Q: What does PBEsol give for ZnGa₂Po₄ (space group No. 121)?
A: The enthalpy of formation is -0.13 eV atom⁻¹.

Task: estimate the PBEsol result for the (100) surface of Ti4Nb4Zn (space group I4/mmm) (14.0 Å film).
Answer: calculated band gap 0.00 eV

Task: estimate the HSE06 result for the (101̄0) facet of Sc₃Ru₂PdIn₃ (space group No. 189) (13.2 Å film).
Answer: electron work function 3.77 eV

Task: estimate the LDA result for the (110) facet of KBaSb (space group No. 216) (17.3 Å film) (remark: doubtful: it includes the strain energy of another functional's geometry).
Answer: γ_surf 0.39 J m⁻²

Q: What does r2SCAN give for Sc4RhPt2Pd (space group R-3m)?
A: The cell parameter a is 4.619 Å and the c-axis length is 22.64 Å.

Q: What does PBEsol give for Li₂TeF₆ (space group No. 162)?
A: The volume per atom is 11.6 Å³/atom.

Task: estimate the WC result for the (101) facet of Ti₅AlPb₂ (space group No. 140) (9.3 Å film).
Answer: electron work function 3.58 eV

Q: What does WC give for a (101) film of Nb4CrSi3 (about 9 Å thick, with Ta for the outermost Nb)?
A: The electron work function is 4.06 eV.

Task: estimate the mBEEF result for the (001) facet of Y₂Al₃Si₂ (space group No. 12) (12.9 Å film).
Answer: electron work function 3.84 eV

Task: estimate the PBEsol result for Sn replacing Ti in Ti₄O₅ (space group No. 87) (1 in 16).
Answer: ΔE_sub 6.04 eV

Task: estimate the HISS result for P replacing O in copper(II) oxide (CuO) (space group No. 131) (12.5% P).
Answer: near-Fermi-level density of states (DOS, window half-width ≈ 0.4 eV) 0.346 states/eV per atom

Q: What does HSE06 give for CdZn₂SSe₂ (space group No. 8)?
A: The K_0 is 61 GPa.

Task: estimate the HSE06 result for a neutral Ga vacancy in Hf3Ta2Ga3 (space group P-31m) (48-atom cell).
Answer: near-Fermi-level density of states (DOS, window half-width ≈ 0.4 eV) 0.400 states/eV per atom

Task: estimate the r2SCAN result for a neutral Si-on-Ge antisite defect (site 2 of 5) in SiGe₅N₈ (space group No. 6) (28-atom cell, from the pure elements).
Answer: formation energy -2.61 eV

Q: What does HSE06 give for the (110) facet of Sr₂ZnPAs (space group No. 36) (12.2 Å film)?
A: The average nearest-neighbor distance is 2.637 Å, the extent of the slab's atomic coordinates along the surface normal is 12.12 Å and the smallest interatomic separation is 2.356 Å.

Q: What does AM05 give for In replacing Mg in Mg₂Ga₅ (space group No. 139) (1 in 12)?
A: The near-Fermi-level density of states (DOS, window half-width ≈ 0.4 eV) is 0.272 states/eV per atom.

Q: What does LDA give for In replacing Ge (site 2 of 2) in SiGe₂N₄ (space group No. 11) (1 in 8) (remark: doubtful: the moment doesn't fit the electron count, so bands are partly filled on this k-mesh)?
A: The calculated widest band gap in the vicinity of the Fermi level is 2.526 eV and the calculated HOMO-LUMO energy gap ΔE_HL is 0.000 eV.

Q: What does PBEsol give for a neutral Sc-on-Co antisite defect in Sc₃CoZn₂ (space group No. 123) (24-atom cell)?
A: The near-Fermi-level density of states (DOS, window half-width ≈ 0.4 eV) is 0.903 states/eV per atom and the largest on-site spin moment is 0.000 Bohr magnetons.

Q: What does r2SCAN give for the (010) facet of Mg₃In₂Ga (space group No. 65) (6.8 Å film)?
A: The average nearest-neighbor distance is 3.044 Å, the extent of the slab's atomic coordinates along the surface normal is 4.826 Å and the smallest interatomic separation is 2.995 Å.

Q: What does vdW-DF3-opt1 give for Pb₄Cd₃SeTe₆ (space group No. 2)?
A: The calculated HOMO-LUMO energy gap ΔE_HL is 0.114 eV.

Q: What does EAM (force field) give for Fe₄NiAl₃ (space group No. 65)?
A: The elastic Debye temperature θ_D is 422.0 K.

Q: What does PET-OMat-S (machine-learned potential) give for TiTaC (space group No. 156)?
A: The lowest zone-centre optic mode frequency (negative when imaginary) is 189.8 cm^-1.

Task: estimate the LDA result for the (100) facet of YZnGa₃ (space group No. 107) (10.4 Å film).
Answer: calculated band gap 0.00 eV

Q: What does PBEsol+DMFT give for Nb replacing La in La₂BiO₂ (space group No. 139) (25% Nb)?
A: The largest persistent d-electron local moment in the paramagnet is 0.388 Bohr magnetons and the max. instantaneous d moment is 1.552 Bohr magnetons.